α-cristobalite SiO2(101) with 4.9 single silanols per nm², etch step (*O)SiF3 + CF2(g) → SiF3-CF2-*O (CF2 inserting into the Si-O back bond; once the site has reacted with 2 HF), 1.63 nm² cell / r2SCAN+rVV10 / highest occupied orbital energy of the initial slab on the absolute vacuum scale -8.26 eV / vacuum-referenced lowest unoccupied eigenvalue of the slab prior to the step -1.62 eV / difference in outward supercell dipole between the transition state and the starting surface (TS minus surface) -0.03 e Å